Crystal & Symmetry & Case & Method & Bulk modulus [GPa] & observed \\
\hline
Mo$_{3}$Ta$_{2}$ & R-3m & - & PET-OMat-S (machine-learned potential) & 230 & - \\
AgAlRhRu & F-43m & - & MACE-MPA-0 (machine-learned potential) & 163 & - \\
rock-salt PSc & - & - & DFT (LDA) & 110 & - \\
ilmenite-type O$_{3}$SiZn & R-3 & - & DFT-PBEsol & 206 & bulk modulus 216 GPa (ilmenite, static compression XRD) \\
Al & Fm-3m & - & DFT (r2SCAN) & 93 & bulk modulus 72 GPa (fcc, isothermal) \\
AlC$_{2}$Zr & R-3m & - & PET-OMat-S (machine-learned potential) & 178 & - \\
ScInN2 & R3m & -0.8% biaxial strain in the (0001) plane & DFT-PBEsol & 148 & - \\
zinc-blende SeZn & - & under biaxial strain of +1% in the (110) plane & DFT-PBEsol & 62 & unstrained SeZn (zincblende, F-43m): bulk modulus 62.4 GPa \\
Li2InGaTe4 & I-4 & - & PET-OMAD-S (machine-learned potential) & 27 & - \\
TiCu2Al & Fm-3m & at 8 GPa & PET-OMAD-S (machine-learned potential) & 168 & - \\
PbS$_{3}$Ti & P4mm & - & DFT-PBEsol & 32 & - \\
ordered HgTe$_{0.25}$S$_{0.75}$ & P-43m & - & PET-OMAD-S (machine-learned potential) & 52 & - \\